Calculated properties

Task: estimate the HSE06 result for Ba2YTaO6 [C2/m].
Answer: formation energy per atom -3.30 eV per atom

Q: What does SOGGA give for Ir1 Sb3 [Im-3, No. 204] (-0.8% equibiaxial strain in (111))?
A: The energy relative to the unstrained structure is 2.059 meV per atom and the half-trace of the in-plane stress tensor (compression negative) is -1.675 GPa.

Q: What does HSE06 give for Cs2HfI6 [Fm-3m]?
A: The unit cell dimension a is 11.90 Å, the ρ_calc is 4.748 g cm⁻³ and the mean nearest-neighbour distance is 3.145 Å.
In the lab, it shows a = 11.609 Å (K2PtCl6 type).

Q: What does LDA give for W7Ir [Pm-3]?
A: The formation energy per atom is 0.01 eV per atom.

Q: What does r2SCAN give for Pd2Ag2Zn [I4/mmm]?
A: The formation energy per atom is -0.31 eV per atom.

Task: estimate the GLLB-SC result for Ge1 O4 Ti1 [I-4m2, No. 119].
Answer: theoretical E_g 4.52 eV

Task: estimate the N12 result for Hf2Sn [I4/mmm].
Answer: formation energy per atom -0.41 eV per atom

Task: estimate the r2SCAN result for Pb3 S4 Se2 Sn3 [P3m1, No. 156] (-1% uniaxial deformation along [0001]) (remark: doubtful: the cell may not be fully relaxed).
Answer: V/N 26.5 Å3/atom

Q: What does PET-OMat-S (machine-learned potential) give for Al3 Nb1 Pt1 Ti1 [Amm2, No. 38]?
A: The lowest zone-center optical phonon frequency (negative if imaginary) is 118.9 cm-1.

Task: estimate the PBEsol result for Ag2MgSiO4 [C2/m] (remark: without LO-TO splitting).
Answer: highest Γ-point phonon frequency 717 cm-1

Task: estimate the WC result for B3 BeS (-1% equibiaxial strain in (111)).
Answer: energy relative to the unstrained structure 2.391 meV per atom and half-trace of the in-plane stress tensor (compression negative) -2.404 GPa

Task: estimate the PBEsol result for Mg1 S4 Se1 Zn4 [R3m, No. 160].
Answer: directional harmonic mean hole mass ⟨1/m_h*⟩⁻¹ 0.566 m0, G_Hill 27.91 GPa, Young's modulus (Voigt–Reuss–Hill average) 73.93 GPa, elastic stiffness constant C11 111.5 GPa and elastic stiffness constant C12 53.38 GPa